Calculated properties

tetragonal Al8NiCo3Ru4 [I4/mmm, No. 139] / AM05 / DOS within ~0.4 eV of EF 0.601 states/eV per atom
trigonal Al2Mo3NbC2 [P3m1, No. 156], Sn_Al (next to 6 Al, 3 Mo and 3 Nb), 1-in-8 replacement / r2SCAN-L (remark: doubtful: it includes the strain energy of another functional's geometry) / energy of substitution 0.98 eV
rhombohedral AuBa2P [R-3m, No. 166], Ba_i[0], 28-atom supercell / DFT-HSE06 / calculated largest gap near EF 0.726 eV / calculated E_LUMO − E_HOMO 0.184 eV
α-FeMoO4 [C2/m], neutral Fe interstitial, 24-atom cell, from the pure elements / DFT-r2SCAN (remark: doubtful) / defect formation energy 1.83 eV
hexagonal Co5Mo [P-62m, No. 189] / vdW-DF2 / DOS within ~0.2 eV of EF 1.183 states/eV per atom / spin polarization ratio near the Fermi energy -19.48 % / highest spin moment of any atom 0.860 μ_B
Ti5WZn2 [I4/mmm], (100) surface, 9.0 Å film / HISS / DOS within ~0.2 eV of EF 0.756 states/eV per atom
LaScNi2Sn2 [P-3m1], As substituting for Sn, 12.5% As / GAM / DOS within ~0.4 eV of EF 0.735 states/eV per atom
Cu2Sb2S5, sheet / HISS+SOC / DOS within ~0.4 eV of EF 0.401 states/eV per atom
triclinic Zr6B2CS3 [P-1, No. 2], H_i[0], 36-atom supercell, referenced to the pure elements / DFT-PBEsol / defect formation energy 0.09 eV
tetragonal AuNi [P4/nmm, No. 129], (001) slab, slab thickness = 6.9 Å / DFT-PBEsol / mean distance to the closest neighbouring atom 2.511 angstrom / separation of the film's two opposite outermost atomic planes 4.755 angstrom / smallest interatomic separation 2.396 angstrom
SiBi4Te7 [P-3m1], Pb substituting for Bi (site 2 of 2), 25% Pb / DFT-HSE06 / calculated largest gap near EF 0.243 eV / calculated E_LUMO − E_HOMO 0.000 eV
tetragonal PdTiZr [P4/mmm, No. 123] / PET-OMAD-S (machine-learned potential) / minimum optical phonon frequency ω_min at the Γ point (imaginary modes negative) 88.20 cm-1
CoNiZnGe [F-43m], (110) surface, 4.0 Å film / DFT-HSE06 / calculated electronic band gap 0.00 eV
rhombohedral NiPtF2 [R-3m, No. 166] / DFT-r2SCAN / length of lattice vector a 2.765 angstrom / cell parameter along the c axis 27.30 angstrom / ρ_calc 8.042 g/cm3 / mean distance to the closest neighbouring atom 2.163 angstrom / smallest interatomic separation 1.962 angstrom
YAgS2 [P3m1], (11-20) surface, 8.0 Å film / DFT-HSE06 / calculated electronic band gap 3.36 eV
tetragonal Ni7Ge2Si [I4/mmm, No. 139], (100) slab, slab thickness = 3.6 Å / r2SCAN+rVV10 / DOS within ~0.2 eV of EF 0.931 states/eV per atom
CaCuO2 [P4/mmm] / PBEsol+DMFT / calculated electronic band gap 0.00 eV; vs measured: band gap = 1.5 eV
monoclinic Cu4Au2Pt3 [C2/m, No. 12], (001) slab, slab thickness = 15.6 Å / DFT-r2SCAN / specific surface energy 2.06 J/m2
monoclinic TeSe5 [C2, No. 5] / DFT-PBEsol / length of lattice vector a 12.65 angstrom / b-axis lattice constant 4.069 angstrom / cell parameter along the c axis 7.106 angstrom
cubic ZnRu2V [Fm-3m, No. 225], (110) slab, slab thickness = 4.2 Å / r2SCAN+SOC / electron work function 4.78 eV
monoclinic Al6GaScN8 [Pm, No. 6] / r2SCAN+rVV10 / calculated largest gap near EF 4.193 eV / calculated E_LUMO − E_HOMO 4.193 eV
SrEuAg2Cu2Ge4 [C222] / rev-vdW-DF2+U (remark: doubtful: it includes the strain energy of another functional's geometry) / ΔH_mix relative to SrAgCuGe2 (I-4m2) and EuAgCuGe2 (I-4m2) -0.872 meV per atom
MoTaS2Se2, P_S (next to 2 Mo and 1 Ta) in a sheet, 1-in-12 replacement / DFT-PBEsol / energy of substitution 1.69 eV
Ni2LiSi, thin (110)-oriented layer, about 10 Å thick, with magnesium in place of the outermost lithium / DFT-HSE06 (remark: doubtful) / DOS within ~0.2 eV of EF 0.394 states/eV per atom